Relaxed structures from a DFT study of these cases:
- an O vacancy with added 2 H near the interface of amorphous HfO2 on amorphous SiO2
- an O vacancy near the interface of amorphous HfO2 on amorphous SiO2

They can include metastable forms and reference structures, such as a clean host or a free molecule. Learned potentials proposed many of the starting structures, and made any amorphous part.

A periodic cell (H2Hf40O149Si35, charge +2), relaxed in r2SCAN:
226
Lattice="11 0 0 0 11 0 0 0 24.3671" pbc="T T T"
Hf 8.002 7.36 0.048
Si 7.949 2.304 0.22
O 6.994 3.645 0.231
Hf 3.175 10.742 0.275
O 0.645 8.596 0.42
O 1.093 3.246 0.517
Hf 4.288 7.613 0.85
O 7.012 1.161 0.983
O 9.292 2.753 1.05
Hf 10.623 4.684 1.083
O 8.732 5.735 1.208
O 6.206 8.063 1.242
Hf 10.732 10.216 1.209
O 1.457 0.255 1.32
O 8.972 8.645 1.415
Hf 7.241 10.011 1.521
O 3.912 0.819 1.88
O 9.111 0.127 2.035
Hf 2.235 2.181 2.03
O 3.268 9.228 1.955
O 4.276 3.254 2.336
O 0.523 6.054 2.278
O 3.421 6.704 2.429
Hf 5.679 1.855 2.659
Hf 7.823 4.891 2.83
O 5.752 10.697 2.936
O 0.298 1.865 3.045
O 7.407 2.901 2.961
O 0.195 9.104 2.963
Hf 9.267 1.892 3.083
O 1.936 3.934 3.057
O 9.8 4.186 3.148
Hf 1.688 7.685 3.208
O 5.919 5.398 3.347
Hf 3.833 4.921 3.43
O 7.597 9.216 3.373
Hf 9.358 8.284 3.503
Hf 3.666 10.47 3.548
O 2.555 1.108 3.934
O 8.236 6.584 3.946
Hf 0.365 5.077 4.246
O 8.179 0.591 4.393
O 10.911 7.14 4.548
O 5.422 1.59 4.64
O 2.202 6.051 4.569
O 2.769 8.769 4.559
Hf 6.632 10.193 4.864
Hf 1.032 1.94 5
O 9.891 2.328 5.172
O 3.955 3.831 5.2
O 7.486 4.374 5.311
Hf 6.609 6.232 5.266
O 4.622 10.231 5.327
O 6.148 8.239 5.393
O 4.55 6.289 5.468
O 9.177 8.948 5.471
O 0.184 0.159 5.597
O 1.351 3.845 5.567
O 10.111 5.249 5.945
Hf 9.14 0.402 6.144
Hf 4.216 8.322 6.098
Hf 4.438 2.158 6.284
Hf 8.933 3.659 6.414
Hf 2.894 5.187 6.394
Hf 9.917 7.295 6.421
O 2.347 1.39 6.597
O 7.227 10.728 6.753
O 7.954 6.604 6.903
O 0.468 8.462 7.053
O 8.359 1.892 7.229
Hf 1.042 10.453 7.236
O 1.18 5.85 7.464
O 3.437 6.88 7.547
O 5.882 2.813 7.556
O 2.791 9.468 7.552
O 0.181 3.079 7.707
O 4.621 0.625 7.817
O 3.456 3.689 7.79
O 10.042 10.667 7.887
O 5.15 8.68 7.96
Hf 6.742 1.043 8.32
O 5.835 5.6 8.297
Hf 1.924 2.421 8.437
O 9.029 4.274 8.406
Hf 1.766 7.656 8.429
Hf 0.022 4.782 8.745
Hf 7.795 5.912 8.837
O 9.785 6.799 8.815
O 1.234 0.551 8.955
Hf 4.239 10.126 9.015
Hf 4.958 7.187 9.338
Hf 5.166 3.9 9.392
O 6.281 10.343 9.495
O 8.415 1.071 9.658
O 0.536 9.116 9.654
O 6.988 7.462 9.84
Hf 10.306 10.956 9.816
O 1.063 6.408 9.947
O 3.167 8.185 9.861
O 5.603 1.937 9.985
O 7.151 4.227 10.046
O 3.966 5.603 10.13
O 2.881 2.518 10.22
Hf 8.639 2.819 10.581
Hf 10.474 7.675 10.571
O 9.215 9.349 10.658
O 10.56 1.688 10.903
O 10.248 4.244 10.877
Hf 7.186 9.308 10.915
O 4.075 10.74 11.129
O 5.154 8.468 11.227
Hf 1.15 3.004 11.316
H 9.916 5.028 11.377
Hf 2.581 6.281 11.496
Hf 4.332 1.79 11.613
O 4.827 3.784 11.6
O 9.016 6.503 11.571
O 1.844 4.639 12.056
H 5.549 4.054 12.179
Si 4.26 9.475 12.183
O 7.342 10.814 12.167
O 7.925 2.403 12.302
O 0.714 7.256 12.259
O 2.405 1.711 12.534
O 2.787 9.266 12.834
O 7.35 8.081 12.86
Si 7.143 1.166 13.033
Si 8.455 6.859 13.044
O 5.567 1.519 13.099
O 3.615 6.623 13.18
O 5.262 9.64 13.465
Si 0.267 7.1 13.834
O 0.587 2.774 13.891
O 7.772 5.647 13.851
O 9.687 7.457 13.906
Si 1.683 1.526 13.985
Si 6.384 8.67 14.121
O 1.164 10.979 14.058
Si 1.986 9.562 14.244
O 0.481 5.557 14.328
O 7.76 0.98 14.512
Si 4.388 6.349 14.558
O 1.045 8.292 14.594
O 9.442 3.881 14.693
O 4.859 4.781 14.654
O 5.682 7.354 14.71
Si 0.039 4.053 14.815
O 2.704 1.849 15.148
O 7.413 9.429 15.095
Si 8.229 4.824 15.192
O 3.023 9.731 15.448
Si 7.968 10.875 15.653
O 7.02 3.963 15.801
O 3.529 6.619 15.918
Si 5.416 3.999 15.986
O 9.513 10.931 16.144
O 4.912 2.485 16.222
O 0.503 3.882 16.337
O 8.795 5.829 16.326
Si 3.44 1.944 16.586
O 7.152 0.206 16.999
O 5.076 9.712 17.034
Si 3.499 9.978 16.969
O 0.519 1.334 17.078
O 3.366 0.538 17.337
O 4.854 4.802 17.279
Si 4.13 6.246 17.391
Si 10.136 0.575 17.504
Si 0.987 2.852 17.498
O 2.594 2.953 17.529
O 5.307 7.251 17.804
Si 8.923 5.765 17.945
Si 6.288 10.242 17.947
O 2.692 9.059 18.002
O 9.245 1.719 18.25
O 10.217 6.607 18.403
O 8.947 4.248 18.453
O 2.982 6.455 18.507
O 7.107 8.941 18.469
O 7.633 6.376 18.643
O 10.322 10.405 18.597
Si 6.515 7.477 18.833
O 0.307 3.213 18.914
Si 9.702 3.012 19.127
Si 2.605 7.916 19.146
O 5.875 0.088 19.26
O 1.111 7.858 19.677
Si 10.632 7.266 19.82
Si 9.758 10.126 20.096
O 9.698 8.521 20.262
O 6.002 7.314 20.354
O 3.597 8.325 20.375
O 8.29 10.738 20.361
Si 6.813 0.357 20.55
O 9.375 2.845 20.7
O 6.924 1.945 20.803
O 10.505 6.13 20.983
O 10.777 10.855 21.127
Si 4.683 7.502 21.261
Si 8.059 2.742 21.633
O 3.953 6.126 21.691
O 6.091 10.689 21.828
O 7.548 4.213 22.057
O 0.885 1.833 22.545
Si 10.657 6.547 22.55
O 1.005 7.512 22.474
Si 0.31 0.303 22.572
O 5.247 8.31 22.575
O 2.479 4.065 22.748
O 5.055 4.094 22.916
Si 3.762 5.071 22.919
O 1.619 10.275 22.921
O 8.315 1.948 23.044
O 9.365 7.366 23.04
Si 6.006 9.677 23.053
Si 6.55 4.552 23.293
Si 1.845 2.762 23.476
Si 1.511 8.66 23.452
O 10.846 5.342 23.617
O 6.648 6.094 23.68
O 7.434 9.368 23.777
O 10.305 10.994 23.771
O 3.069 8.65 23.89
O 2.961 1.771 24.141
O 3.751 5.942 24.277
O 5.147 10.294 24.296

A periodic cell (H2Hf40O149Si35, charge +2), relaxed in r2SCAN:
226
Lattice="11 0 0 0 11 0 0 0 24.3671" pbc="T T T"
Hf 7.981 7.345 0.085
Si 7.896 2.29 0.198
O 6.949 3.636 0.216
Hf 3.224 10.736 0.166
O 1.118 3.238 0.526
O 0.605 8.697 0.465
Hf 4.277 7.61 0.787
O 6.947 1.167 0.957
O 9.254 2.725 1.016
Hf 10.548 4.606 1.052
O 8.701 5.702 1.23
O 6.187 8.053 1.242
O 1.569 0.215 1.263
Hf 10.755 10.338 1.343
O 8.931 8.612 1.457
Hf 7.212 10.009 1.518
O 3.948 0.833 1.799
O 3.358 9.225 1.857
O 8.978 0.092 2.021
Hf 2.209 2.084 1.967
O 0.528 5.9 2.272
O 4.112 3.303 2.394
O 3.381 6.686 2.375
Hf 5.606 1.886 2.631
O 0.149 1.445 2.893
O 7.337 2.907 2.923
Hf 7.79 4.884 2.862
O 5.777 10.756 2.945
O 0.186 9.073 2.982
Hf 9.206 1.852 3.08
O 9.734 4.108 3.128
Hf 1.647 7.615 3.206
O 1.534 3.492 3.337
O 5.89 5.471 3.331
O 7.572 9.233 3.414
Hf 3.941 5.023 3.485
Hf 9.328 8.289 3.521
Hf 3.711 10.404 3.463
O 2.555 0.989 3.836
O 8.224 6.589 3.957
Hf 0.285 4.994 4.224
O 8.228 0.613 4.455
O 2.179 5.929 4.497
O 10.928 7.088 4.522
O 2.802 8.706 4.466
O 5.41 1.657 4.63
Hf 1.071 1.922 4.813
Hf 6.661 10.224 4.908
O 9.964 2.392 5.166
O 3.883 3.878 5.195
O 7.41 4.388 5.22
Hf 6.64 6.305 5.335
O 4.635 10.227 5.267
O 4.537 6.319 5.441
O 6.185 8.271 5.437
O 0.243 0.138 5.461
O 9.257 8.937 5.488
O 1.282 3.841 5.74
O 10.065 5.182 5.891
Hf 4.224 8.36 6.105
Hf 9.253 0.369 6.175
Hf 4.449 2.232 6.271
Hf 8.806 3.67 6.367
Hf 2.88 5.265 6.429
Hf 10.024 7.275 6.422
O 2.323 1.471 6.513
H 0.8 3.635 6.636
O 7.396 10.636 6.783
O 8.025 6.649 6.858
O 0.445 8.582 7.079
Hf 1.246 10.607 7.108
O 8.382 1.879 7.193
O 2.82 9.414 7.346
O 1.061 5.939 7.423
O 5.888 2.905 7.527
O 3.396 6.906 7.564
O 4.748 0.676 7.703
O 3.395 3.795 7.77
O 10.439 0.026 7.934
O 0.42 3.152 7.866
O 5.11 8.793 7.938
O 5.822 5.718 8.21
Hf 6.773 1.043 8.295
O 8.958 4.318 8.324
Hf 1.699 7.728 8.44
Hf 2.179 2.365 8.659
Hf 7.768 6.05 8.843
O 9.81 6.772 8.827
O 2.132 0.359 8.89
Hf 10.938 4.788 8.858
Hf 4.052 10.275 8.982
Hf 4.902 7.3 9.301
Hf 5.213 3.96 9.386
O 6.181 10.474 9.549
O 8.586 1.047 9.659
O 3.153 8.399 9.737
O 0.479 9.062 9.722
O 6.929 7.611 9.755
O 3.751 2.462 9.912
Hf 10.222 10.817 9.92
O 6.339 2.238 9.954
O 1.073 6.348 9.956
O 7.1 4.604 10.139
O 3.967 5.677 10.136
Hf 8.242 2.911 10.481
Hf 10.445 7.594 10.641
O 9.116 9.237 10.648
O 10.157 3.889 10.654
Hf 7.087 9.367 10.926
O 0.061 1.069 11.125
O 5.095 8.498 11.246
O 4.104 10.856 11.205
Hf 0.678 2.925 11.473
O 8.917 6.535 11.521
O 4.926 3.825 11.636
Hf 2.549 6.075 11.555
Hf 4.25 1.891 11.789
O 1.885 4.404 12.034
H 5.601 4.154 12.24
Si 4.24 9.539 12.193
O 7.43 10.848 12.179
O 8.059 2.431 12.336
O 0.728 7.138 12.274
O 2.406 1.787 12.583
O 2.778 9.279 12.844
O 7.306 8.085 12.871
Si 7.242 1.201 13.037
Si 8.408 6.851 13.01
O 5.664 1.572 13.08
O 3.54 6.55 13.228
O 5.266 9.687 13.466
Si 0.253 7.064 13.844
O 7.742 5.648 13.858
O 9.672 7.417 13.859
Si 1.692 1.527 14.032
O 0.559 2.747 13.979
Si 6.355 8.68 14.127
O 1.177 10.989 14.096
Si 1.971 9.554 14.248
O 0.494 5.539 14.381
O 7.807 0.989 14.535
Si 4.35 6.338 14.594
O 1.007 8.293 14.571
O 4.847 4.776 14.704
O 5.619 7.376 14.71
O 9.433 3.902 14.759
Si 0.027 4.053 14.889
O 7.396 9.427 15.103
O 2.733 1.859 15.175
Si 8.211 4.858 15.213
O 3.002 9.692 15.462
Si 7.969 10.864 15.663
O 7.016 3.994 15.85
Si 5.413 4.003 16.035
O 3.506 6.606 15.964
O 9.508 10.886 16.185
O 4.926 2.481 16.271
O 8.771 5.884 16.335
O 0.51 3.884 16.403
Si 3.453 1.933 16.624
O 7.13 0.207 16.994
O 5.068 9.679 17.019
Si 3.491 9.953 16.973
O 0.517 1.321 17.091
O 3.372 0.513 17.345
O 4.833 4.791 17.33
Si 4.113 6.237 17.434
Si 10.133 0.565 17.524
Si 0.991 2.829 17.544
O 2.597 2.923 17.578
O 5.301 7.236 17.836
Si 6.274 10.226 17.93
Si 8.923 5.789 17.951
O 2.683 9.051 18.02
O 9.229 1.721 18.237
O 8.981 4.26 18.421
O 10.211 6.64 18.413
O 7.111 8.933 18.45
O 2.97 6.456 18.553
O 10.341 10.428 18.649
O 7.632 6.365 18.682
Si 6.519 7.478 18.847
O 0.3 3.171 18.959
Si 9.684 3.009 19.122
O 5.834 0.064 19.241
Si 2.594 7.924 19.177
O 1.102 7.875 19.719
Si 10.62 7.282 19.84
Si 9.727 10.136 20.123
O 9.679 8.53 20.287
O 8.249 10.742 20.325
O 6.011 7.357 20.374
O 3.592 8.344 20.398
Si 6.771 0.343 20.527
O 9.31 2.851 20.684
O 6.859 1.932 20.795
O 10.492 6.133 20.989
O 10.678 10.87 21.208
Si 4.678 7.505 21.266
Si 7.997 2.738 21.615
O 3.951 6.115 21.65
O 6.071 10.638 21.799
O 7.491 4.211 22.044
O 0.835 1.861 22.548
O 0.946 7.509 22.542
Si 0.262 0.331 22.626
Si 10.617 6.525 22.563
O 5.235 8.276 22.612
O 2.435 4.078 22.703
O 5.01 4.089 22.913
Si 3.724 5.074 22.884
O 1.576 10.294 22.909
O 8.262 1.938 23.02
Si 6.033 9.642 23.039
O 9.318 7.325 23.054
Si 6.505 4.552 23.291
Si 1.834 2.774 23.447
Si 1.446 8.692 23.483
O 10.793 5.289 23.602
O 6.605 6.086 23.708
O 3.03 8.66 23.84
O 7.454 9.345 23.766
O 10.317 0.07 23.883
O 2.965 1.774 24.066
O 3.686 5.948 24.232
O 5.189 10.276 24.281

A periodic cell (H2Hf40O149Si35, charge +1, net moment 1 μB), relaxed in r2SCAN:
226
Lattice="11 0 0 0 11 0 0 0 24.3671" pbc="T T T"
O 6.964 3.674 0.149
Hf 8.011 7.342 0.12
Si 7.913 2.347 0.212
Hf 3.249 10.78 0.191
O 0.662 8.716 0.451
O 1.15 3.239 0.551
Hf 4.303 7.644 0.847
O 6.96 1.233 0.978
O 9.271 2.78 1.034
Hf 10.596 4.639 1.131
O 1.575 0.257 1.238
O 6.226 8.027 1.226
Hf 10.766 10.353 1.3
O 8.721 5.794 1.403
O 8.994 8.692 1.398
Hf 7.234 10.065 1.488
O 3.951 0.883 1.833
O 3.331 9.249 1.893
O 9.007 0.142 1.973
Hf 2.194 2.101 2.046
O 0.647 5.917 2.267
O 3.483 6.717 2.443
O 4.195 3.374 2.476
Hf 5.653 1.953 2.676
O 0.198 1.491 2.915
O 0.221 9.126 2.941
O 5.793 10.773 2.924
O 7.382 3.004 2.972
Hf 9.258 1.901 3.069
Hf 7.909 4.976 3.134
O 9.84 4.141 3.186
Hf 1.692 7.671 3.19
O 7.567 9.194 3.33
O 1.577 3.52 3.362
Hf 9.351 8.302 3.427
Hf 3.716 10.462 3.483
Hf 4.05 5.086 3.611
O 6.006 5.505 3.574
O 2.57 1.038 3.913
O 8.368 6.665 4.224
Hf 0.425 5.028 4.299
O 8.196 0.626 4.362
O 10.992 7.153 4.434
O 2.779 8.775 4.497
O 5.408 1.665 4.636
O 2.249 6.007 4.557
Hf 6.672 10.168 4.85
Hf 1.144 2.035 4.961
O 10.018 2.37 5.142
O 4.673 10.222 5.233
O 3.94 3.868 5.277
O 9.323 9.101 5.33
O 7.661 4.447 5.407
O 6.186 8.216 5.411
O 4.541 6.304 5.513
O 0.28 0.215 5.578
Hf 6.638 6.253 5.678
O 1.361 3.905 5.77
O 10.211 5.326 5.982
Hf 9.235 0.364 6.052
Hf 4.21 8.382 6.088
Hf 4.463 2.176 6.312
Hf 10.015 7.389 6.255
Hf 9.114 3.664 6.501
Hf 2.868 5.205 6.506
O 2.398 1.489 6.639
O 7.366 10.673 6.706
O 8.184 6.884 6.993
O 0.571 8.375 7.074
O 8.46 1.867 7.17
Hf 1.016 10.425 7.202
O 4.966 0.584 7.55
O 5.973 2.889 7.532
O 3.426 7.011 7.524
O 2.817 9.634 7.498
O 1.266 5.804 7.711
O 5.205 8.869 7.818
O 9.962 10.427 7.789
O 0.192 3.128 7.907
O 3.49 3.722 7.893
O 6.052 5.811 7.91
Hf 6.861 1.019 8.22
O 8.956 4.328 8.424
Hf 1.954 2.364 8.607
Hf 1.821 7.688 8.586
O 0.956 0.566 8.874
Hf 7.935 6.097 8.871
Hf 0.028 4.775 8.983
Hf 4.176 10.389 9
O 9.942 6.665 9.101
Hf 5.269 4.013 9.172
Hf 5.083 7.464 9.207
O 3.484 1.312 9.524
O 6.257 10.466 9.587
O 8.574 1.149 9.661
O 7.067 7.667 9.745
O 3.363 8.501 9.714
O 0.549 9.047 9.708
Hf 10.214 10.792 9.73
O 4.231 5.777 9.817
O 6.09 2.26 10.048
O 7.024 4.652 10.101
O 1.326 6.388 10.179
Hf 8.173 2.971 10.525
O 10.089 3.749 10.745
O 9.213 9.273 10.723
Hf 10.57 7.616 10.803
O 3.933 3.697 10.947
Hf 7.175 9.359 10.999
Hf 2.912 5.494 11.292
O 5.249 8.38 11.32
O 4.133 10.672 11.274
Hf 4.261 1.763 11.414
Hf 0.704 2.815 11.442
O 10.711 0.94 11.49
O 8.998 6.567 11.671
H 10.076 0.791 12.206
Si 4.298 9.375 12.228
O 7.435 10.87 12.234
O 8.004 2.422 12.373
O 1.573 4.41 12.354
O 2.405 1.739 12.466
O 0.633 7.184 12.451
O 5.549 1.65 12.893
O 2.861 9.036 12.908
Si 7.102 1.231 13.038
O 3.664 6.214 13.014
O 7.407 8.11 12.975
Si 8.464 6.842 13.149
H 1.276 4.875 13.171
O 5.3 9.655 13.505
Si 1.785 1.437 13.949
O 7.752 5.62 13.939
O 0.591 2.612 14.049
Si 0.241 7.038 13.992
O 1.28 10.886 14.022
O 9.659 7.345 14.137
Si 6.362 8.64 14.17
Si 2.043 9.438 14.267
O 0.506 5.428 14.434
Si 4.404 6.172 14.451
O 7.533 0.994 14.59
O 5.597 7.293 14.612
O 9.414 3.777 14.704
O 4.939 4.642 14.667
O 1.063 8.223 14.736
Si 10.995 3.909 14.926
O 2.842 1.76 15.084
Si 8.248 4.771 15.238
O 7.33 9.405 15.214
O 3.086 9.669 15.457
Si 7.856 10.886 15.706
O 3.504 6.472 15.794
O 7.063 3.941 15.936
Si 5.454 3.925 16.04
O 9.428 10.983 16.132
O 4.975 2.404 16.292
O 8.933 5.717 16.359
O 0.404 3.794 16.46
Si 3.477 1.883 16.565
Si 3.473 9.943 16.988
O 7.116 0.182 17.105
O 0.524 1.237 17.105
O 5.039 9.672 17.133
O 3.335 0.502 17.349
O 4.806 4.739 17.285
Si 4.094 6.193 17.298
Si 10.093 0.55 17.509
Si 1 2.744 17.548
O 2.596 2.906 17.461
O 5.29 7.194 17.689
Si 8.968 5.732 17.979
O 2.587 9.043 17.969
Si 6.256 10.195 18.033
O 9.26 1.731 18.264
O 2.947 6.449 18.408
O 7.593 6.301 18.532
O 10.195 6.652 18.463
O 7.06 8.873 18.521
O 9.055 4.258 18.587
O 10.246 10.373 18.601
Si 6.467 7.385 18.769
O 0.384 3.085 18.997
Si 2.587 7.89 19.103
Si 9.767 2.97 19.195
O 5.834 0.037 19.343
O 1.137 7.803 19.737
Si 10.639 7.264 19.891
Si 9.743 10.132 20.132
O 5.947 7.145 20.277
O 3.643 8.335 20.261
O 9.736 8.534 20.344
O 8.259 10.704 20.388
Si 6.806 0.37 20.59
O 6.954 1.964 20.763
O 9.432 2.779 20.757
O 10.504 6.124 21.044
O 10.748 10.912 21.138
Si 4.673 7.497 21.2
Si 8.078 2.736 21.637
O 3.856 6.192 21.678
O 6.104 10.788 21.916
O 7.574 4.222 22.001
O 5.283 8.352 22.455
Si 0.316 0.341 22.585
O 0.884 1.876 22.551
Si 10.649 6.542 22.616
O 0.998 7.502 22.555
O 2.467 4.111 22.759
O 5.059 4.171 22.808
Si 3.749 5.12 22.902
O 1.624 10.298 22.874
O 8.295 1.943 23.047
Si 6.051 9.663 23.044
O 9.37 7.37 23.097
Si 6.56 4.59 23.221
Si 1.874 2.784 23.475
Si 1.508 8.703 23.475
O 6.695 6.125 23.611
O 10.796 5.314 23.665
O 10.348 0.054 23.816
O 3.09 8.68 23.842
O 7.469 9.343 23.759
O 3.026 1.777 24.03
O 3.781 5.973 24.264
O 5.216 10.23 24.332

A periodic cell (H2Hf40O149Si35, charge +1, net moment 1 μB), relaxed in r2SCAN:
226
Lattice="11 0 0 0 11 0 0 0 24.3671" pbc="T T T"
O 6.962 3.668 0.139
Hf 8.008 7.341 0.11
Si 7.911 2.341 0.206
Hf 3.241 10.771 0.204
O 0.669 8.694 0.454
O 1.139 3.241 0.552
Hf 4.3 7.631 0.847
O 6.96 1.229 0.978
O 9.265 2.776 1.035
Hf 10.585 4.638 1.128
O 6.221 8.025 1.223
O 1.557 0.247 1.252
Hf 10.755 10.325 1.285
O 8.707 5.78 1.384
O 8.993 8.68 1.403
Hf 7.232 10.063 1.488
O 3.936 0.875 1.846
O 3.331 9.245 1.894
O 9.009 0.136 1.968
Hf 2.181 2.099 2.049
O 0.615 5.927 2.277
O 3.463 6.709 2.438
O 4.182 3.362 2.472
Hf 5.642 1.943 2.684
O 0.194 1.51 2.936
O 0.208 9.116 2.945
O 5.784 10.771 2.926
O 7.369 2.993 2.972
Hf 9.248 1.897 3.067
Hf 7.887 4.969 3.108
O 9.82 4.14 3.185
Hf 1.681 7.667 3.193
O 7.563 9.191 3.33
O 1.574 3.536 3.357
Hf 9.342 8.293 3.441
Hf 3.697 10.458 3.489
Hf 4.022 5.071 3.599
O 5.98 5.489 3.562
O 2.562 1.044 3.929
O 8.336 6.652 4.193
Hf 0.396 5.03 4.301
O 8.186 0.617 4.357
O 2.229 6.005 4.548
O 10.979 7.155 4.464
O 2.77 8.768 4.497
O 5.392 1.67 4.647
Hf 6.661 10.161 4.844
Hf 1.119 2.037 4.958
O 9.994 2.369 5.143
O 4.663 10.215 5.229
O 3.917 3.871 5.28
O 9.306 9.086 5.349
O 7.628 4.438 5.409
O 6.173 8.213 5.404
O 4.521 6.308 5.506
O 0.264 0.212 5.587
Hf 6.619 6.246 5.651
O 1.34 3.906 5.766
Hf 9.225 0.355 6.049
O 10.173 5.319 5.982
Hf 4.206 8.382 6.094
Hf 4.434 2.175 6.317
Hf 10.024 7.394 6.291
Hf 9.084 3.658 6.501
Hf 2.846 5.226 6.487
O 2.352 1.473 6.664
O 7.36 10.651 6.703
O 8.159 6.871 6.972
O 8.415 1.864 7.144
O 0.546 8.452 7.09
Hf 1.02 10.509 7.246
O 4.952 0.56 7.511
O 3.399 7.014 7.522
O 2.794 9.651 7.51
O 5.909 2.888 7.559
O 1.197 5.873 7.628
O 5.185 8.853 7.832
O 9.958 10.487 7.818
O 0.148 3.138 7.88
O 3.434 3.761 7.901
O 5.997 5.821 7.929
Hf 6.831 1.004 8.18
O 8.928 4.316 8.444
Hf 1.939 2.411 8.635
Hf 1.809 7.734 8.566
Hf 7.894 6.096 8.848
Hf 0.016 4.823 8.893
O 0.921 0.635 8.954
Hf 4.177 10.387 9
O 9.896 6.701 9.087
Hf 5.186 4.061 9.204
Hf 5.048 7.448 9.24
O 3.504 1.321 9.485
O 8.532 1.166 9.641
O 6.259 10.477 9.566
O 3.339 8.524 9.716
O 0.539 9.085 9.726
O 7.056 7.654 9.759
Hf 10.186 10.817 9.763
O 4.147 5.802 9.865
O 6.064 2.281 10.073
O 6.97 4.674 10.104
O 1.276 6.401 10.114
Hf 8.01 2.931 10.509
O 9.198 9.262 10.734
Hf 10.589 7.628 10.791
O 3.888 3.71 10.937
O 9.967 3.981 10.896
Hf 7.161 9.365 10.988
O 5.241 8.387 11.301
O 4.141 10.68 11.255
Hf 4.198 1.776 11.409
Hf 0.776 2.851 11.445
H 9.732 4.769 11.446
Hf 2.798 5.545 11.414
O 10.586 1.069 11.483
O 9.065 6.449 11.687
H 9.903 0.974 12.163
Si 4.305 9.388 12.22
O 7.421 10.887 12.212
O 1.507 4.404 12.253
O 7.947 2.436 12.373
O 0.713 7.173 12.406
O 2.368 1.714 12.457
O 5.502 1.642 12.883
O 7.437 8.085 12.933
O 2.871 9.069 12.897
Si 7.054 1.228 13.04
O 3.686 6.257 13.062
Si 8.506 6.831 13.148
O 5.335 9.643 13.48
Si 1.774 1.439 13.965
O 7.78 5.635 13.953
Si 0.311 7.016 13.96
O 1.279 10.886 14.038
O 0.612 2.616 14.066
O 9.722 7.377 14.064
Si 6.401 8.627 14.145
Si 2.059 9.449 14.267
O 0.541 5.488 14.503
Si 4.438 6.182 14.483
O 7.507 0.991 14.581
O 5.642 7.295 14.621
O 9.477 3.828 14.68
O 4.975 4.651 14.679
O 1.098 8.224 14.708
Si 0.073 3.97 14.894
O 2.879 1.739 15.062
Si 8.291 4.774 15.242
O 7.374 9.4 15.175
O 3.116 9.666 15.449
Si 7.87 10.883 15.689
O 3.564 6.481 15.839
O 7.108 3.916 15.916
Si 5.499 3.913 16.038
O 9.441 -0.001 16.11
O 5.007 2.394 16.273
O 0.438 3.799 16.445
O 8.919 5.744 16.374
Si 3.509 1.871 16.546
Si 3.502 9.928 16.983
O 7.129 0.158 17.09
O 0.546 1.234 17.086
O 5.064 9.632 17.14
O 3.38 0.489 17.335
O 4.861 4.715 17.298
Si 4.161 6.176 17.33
O 2.626 2.89 17.442
Si 10.115 0.552 17.489
Si 1.025 2.745 17.522
O 5.375 7.157 17.713
Si 9.013 5.733 17.989
O 2.614 9.031 17.966
Si 6.279 10.177 18.031
O 9.28 1.722 18.259
O 3.019 6.443 18.443
O 10.266 6.631 18.451
O 7.098 8.873 18.54
O 9.091 4.246 18.567
O 7.68 6.317 18.626
O 10.264 10.369 18.579
Si 6.526 7.38 18.81
O 0.414 3.069 18.981
Si 2.629 7.887 19.11
Si 9.798 2.961 19.183
O 5.86 0.032 19.333
O 1.182 7.788 19.751
Si 10.679 7.255 19.882
Si 9.769 10.125 20.111
O 5.978 7.152 20.311
O 3.676 8.351 20.269
O 9.772 8.527 20.321
O 8.287 10.697 20.387
Si 6.831 0.361 20.581
O 9.454 2.777 20.748
O 6.977 1.954 20.757
O 10.517 6.121 21.04
O 10.775 10.903 21.123
Si 4.69 7.501 21.213
Si 8.1 2.731 21.628
O 3.862 6.199 21.684
O 6.123 10.777 21.904
O 7.59 4.215 21.994
O 5.287 8.35 22.48
Si 0.324 0.331 22.577
O 0.887 1.867 22.556
Si 10.65 6.54 22.61
O 1.002 7.497 22.554
O 2.473 4.104 22.762
O 5.067 4.167 22.789
Si 3.757 5.114 22.897
O 1.632 10.29 22.884
O 8.308 1.941 23.044
Si 6.053 9.671 23.047
O 9.371 7.372 23.091
Si 6.568 4.583 23.207
Si 1.871 2.781 23.48
Si 1.513 8.693 23.475
O 6.702 6.119 23.6
O 10.793 5.315 23.665
O 10.349 0.031 23.801
O 3.093 8.669 23.847
O 7.469 9.35 23.77
O 3.015 1.775 24.055
O 3.794 5.956 24.267
O 5.213 10.251 24.326
